| Crystal | Space group | Case | Theory | N–O bond length at the defect [angstrom] | Total spin magnetic moment [Bohr magnetons] |
|---|---|---|---|---|---|
| HfZrO4 | Pc, no. 7 | defect pair of a N-on-O substitution and an O-site vacancy, polar o-phase, alternating Hf/Zr (001) layers, q = +3, 3-coordinate O site, defect point group C1 | DFT-r2SCAN | 1.514 | 0 |